{"compound": "Ba3Y2MoO9", "space_group": "P-3m1", "method": "HSE06", "volume [Å³/atom]": 15.4}
{"compound": "monoclinic In3Al2PSb4", "space_group": "#5", "system": "(001) in-plane biaxial strain of +1.5%", "method": "SCAN", "mean electron effective mass [m_e]": 0.04}
{"compound": "tetragonal Sc2FeGe4Sn2", "space_group": "#139", "method": "r²SCAN", "remark": "without LO-TO splitting", "highest zone-center phonon frequency [cm-1]": 253}
{"compound": "monoclinic K2TeBr4I2", "space_group": "#12", "system": "(010)-plane biaxial strain: -3%, cell clamped out of plane", "method": "PBEsol", "hole mass (harmonic mean over directions) [m_e]": 0.794, "energy relative to the unstrained cell [meV/atom]": 6.609, "mean in-plane stress, positive in tension [GPa]": -1.054}
{"compound": "monoclinic Co2Ag2Cu3", "space_group": "#8", "method": "PBEsol+DMFT", "theoretical band gap [eV]": 0.00}
{"compound": "orthorhombic GaAl4NAs4", "space_group": "#44", "method": "r²SCAN", "formation energy [eV/atom]": -0.58}
{"compound": "triclinic ZnInGaSe3Te", "space_group": "#1", "system": "+2.4% [100] uniaxial strain", "method": "HSE06", "lattice constant a [Å]": 6.030, "lattice constant b [Å]": 5.853, "lattice constant c [Å]": 6.879, "density [g/cm³]": 5.174, "mean distance to the nearest neighbour [Å]": 2.490, "shortest distance from Se to its first shell of neighbours [Å]": 2.425}
{"compound": "tetragonal Mn3CoNi4", "space_group": "#123", "system": "(001) in-plane biaxial strain of +3%", "method": "MEAM (force field)", "energy relative to the unstrained cell [meV/atom]": 11.61, "mean in-plane stress, positive in tension [GPa]": 5.162}
{"compound": "cubic Mo4MnGaSe8", "space_group": "#216", "method": "LDA", "density of states within about 0.4 eV of the Fermi level [states/eV per atom]": 0.488, "spin polarisation near the Fermi level [%]": -66.40, "largest spin moment on one atom [μB]": 2.573}
{"compound": "trigonal NbMo3Se6Te2", "space_group": "#156", "method": "HSE06+D3(BJ)", "density of states within about 0.4 eV of the Fermi level [states/eV per atom]": 0.203}
{"compound": "L10 NiPt", "space_group": "P4/mmm", "system": "+1.2% biaxial strain in the (100) plane", "method": "LDA", "remark": "doubtful", "energy relative to the unstrained cell [meV/atom]": 4.663, "mean in-plane stress, positive in tension [GPa]": 5.093}
{"compound": "triclinic C8H6N2O2Se4", "space_group": "#2", "system": "external pressure of 1.5 GPa", "method": "PBEsol+D3", "remark": "doubtful", "mean electron effective mass [m_e]": 0.46}
{"compound": "PuB6", "space_group": "P4/mmm", "method": "rVV10", "density of states within about 0.4 eV of the Fermi level [states/eV per atom]": 0.530, "largest spin moment on one atom [μB]": 5.210}
{"compound": "orthorhombic K4Au2PBi", "space_group": "#38", "system": "+2% [100] uniaxial strain", "method": "HSE06", "longest distance from K to its first shell of neighbours [Å]": 4.195, "mean transverse strain [%]": -0.528}
{"compound": "tetragonal ReCr8", "space_group": "#139", "method": "r²SCAN", "density [g/cm³]": 9.522, "mean distance to the nearest neighbour [Å]": 2.431, "lattice constant a [Å]": 8.573, "lattice constant c [Å]": 2.857, "mean distance from the Re site to its 8 nearest neighbours [Å]": 2.516}
{"compound": "hexagonal Ta2MoTe6", "space_group": "#187", "method": "r2SCAN+rVV10", "density [g/cm³]": 8.126, "mean distance to the nearest neighbour [Å]": 2.774, "lattice constant a [Å]": 3.644, "lattice constant c [Å]": 21.74, "mean distance from the Ta site to its 6 nearest neighbours [Å]": 2.790}
{"compound": "tetragonal MnFe2MgN", "space_group": "#123", "method": "LDA", "remark": "doubtful", "lowest optical phonon at the zone centre (negative if imaginary) [cm⁻¹]": 145.4}
{"compound": "triclinic C8H8N18O8", "space_group": "#2", "method": "rVV10", "hole mass (harmonic mean over directions) [m_e]": 5.035}
{"compound": "trigonal Ni3CuAl2", "space_group": "#156", "system": "(11-20) in-plane biaxial strain of +1.2%", "method": "HSE06", "theoretical band gap [eV]": 0.00}
{"compound": "Fe5Sn", "space_group": "C2/m", "system": "spins ferromagnetic", "method": "HSE06", "density of states within about 0.2 eV of the Fermi level [states/eV per atom]": 0.333, "spin polarisation near the Fermi level [%]": -34.37, "largest spin moment on one atom [μB]": 2.949}
{"compound": "trigonal Mg2SiO4", "space_group": "#164", "method": "r²SCAN", "onset of strong absorption (10 per μm) [eV]": 6.851, "reflectance at 589 nm [%]": 5.957, "refractive index at 589 nm": 1.646, "extinction coefficient at 589 nm": 0.000, "refractive index at 193 nm": 1.892, "extinction coefficient at 193 nm": 0.079, "observed": "Mg2SiO4 (olivine): refractive index = 1.651 (at 589 nm, mean index)"}
{"compound": "Rb2PdH6", "space_group": "Fm-3m", "system": "+0.5% biaxial strain in the (001) plane", "method": "GW (G0W0@r2SCAN)", "theoretical band gap [eV]": 6.17}
{"compound": "monoclinic Mn2Fe2PtNi3", "space_group": "#12", "method": "SOGGA", "remark": "doubtful: it includes the strain energy of another functional's geometry", "formation energy [eV/atom]": -0.08}
{"compound": "orthorhombic Mg3ZnSe2Te2", "space_group": "#25", "method": "PBEsol", "theoretical band gap [eV]": 1.50}
{"compound": "Ta4Ru2NiAl9", "space_group": "P4mm", "system": "-1.5% biaxial strain in the (001) plane", "method": "r²SCAN", "density of states within about 0.4 eV of the Fermi level [states/eV per atom]": 0.623, "energy relative to the unstrained cell [meV/atom]": 4.014, "mean in-plane stress, positive in tension [GPa]": -2.890}
{"compound": "orthorhombic FeCo3Ni2", "space_group": "#38", "method": "r²SCAN", "volume [Å³/atom]": 10.9}
{"compound": "PbB2O4", "space_group": "Cccm", "method": "HSE06+BSE", "median energy of the optical transitions [eV]": 7.435}
{"compound": "monoclinic Cd3PCl3", "space_group": "#6", "system": "at the lattice parameters of Cd3AsCl3", "method": "PET-OMat-S (machine-learned potential)", "shear modulus (Hill average) [GPa]": 8.30, "Young's modulus (Hill average) [GPa]": 21.44, "Poisson's ratio (Hill average)": 0.292, "longitudinal speed of sound in a polycrystal [km/s]": 2.909, "transverse speed of sound in a polycrystal [km/s]": 1.577, "elastic Debye temperature [K]": 162.1}
{"compound": "orthorhombic Fe4Pt3Mn", "space_group": "#47", "method": "HSE06", "remark": "doubtful: the cell isn't fully relaxed", "net magnetic moment [μB/atom]": 2.30}
{"compound": "orthorhombic FeSnSi2", "space_group": "#63", "method": "r²SCAN", "density [g/cm³]": 6.475, "mean distance to the nearest neighbour [Å]": 2.459, "lattice constant a [Å]": 3.684, "lattice constant b [Å]": 8.602, "lattice constant c [Å]": 7.468, "mean distance from the Sn site to its 13 nearest neighbours [Å]": 2.876}
{"compound": "hexagonal Co4Ni3Pd", "space_group": "#187", "method": "PBEsol", "formation energy [eV/atom]": 0.04}
{"compound": "rhombohedral Ca4HgSn2", "space_group": "#166", "method": "MS1", "remark": "doubtful: it includes the strain energy of another functional's geometry", "formation energy [eV/atom]": -0.67}